Task: estimate the PBEsol+DMFT result for RhClBr2 [C2/m].
Answer: max. long-lived d moment (PM state) 0.038 μ_B and largest instantaneous d-shell magnetic moment 1.124 μ_B

Task: estimate the HLE17 result for SnB2TiO6 [R-3] (under biaxial strain of +0.8% in the (11-20) plane).
Answer: computed bandgap 1.99 eV

Task: estimate the PET-OMat-S (machine-learned potential) result for Li2HgS2 [I4/mmm].
Answer: formation energy from the elements -0.79 eV/atom

Q: What does DFT (LDA) give for SrHOI [P63mc] (-3% biaxial strain in the (0001) plane) (remark: without LO-TO splitting)?
A: The ω_max(Γ) is 3523 cm^-1.

Task: estimate the PET-OMat-S+D3(BJ) (machine-learned potential) result for LiMgSb [P6_3mc].
Answer: bulk modulus B 36 GPa

Task: estimate the PET-OMat-S (machine-learned potential) result for BaSrSnGe [Amm2].
Answer: formation energy from the elements -0.64 eV/atom

Q: What does AM05 give for CsCl-type CoGa?
A: The DOS near EF (about ±0.2 eV) is 0.721 states/eV per atom and the avg. Fermi velocity vF is 2.656 10⁵ m/s.

Q: What does DFT-HSE06 give for Zr3Ti3Sn2Si [P-62m]?
A: The computed bandgap is 0.00 eV.

Task: estimate the DFT-PBEsol result for WPt [P-1].
Answer: DOS near EF (about ±0.4 eV) 0.569 states/eV per atom, Voigt–Reuss–Hill shear modulus 76.63 GPa, VRH-averaged elastic modulus E 212.5 GPa, direction-averaged ωp 5.843 eV, product of resistivity and electron mean free path, averaged over directions 9.015 10⁻¹⁶ Ω m² and Poisson's ratio (Voigt–Reuss–Hill average) 0.386

Task: estimate the AM05 result for RbOsF6 [R-3] (in the unit cell of KOsF6).
Answer: total magnetic moment per atom 0.38 μB per atom

Q: What does DFT-HSE06 give for Fr2AgBiBr5Cl [I4mm]?
A: The computed bandgap is 2.28 eV.

Q: What does DFT-HSE06 give for SrZnSO5 [C2/c]?
A: The computed bandgap is 3.41 eV.